Computed values

layered hexagonal GaN co-doped with 25 cat% Zn and 25 cat% Zr, held flat, stress-free, Ga24Zn12Zr12N48 SQS supercell, one configuration | r²SCAN+rVV10 | volume per cation site 24.11 Å³ | ratio of lattice constants c/a 1.359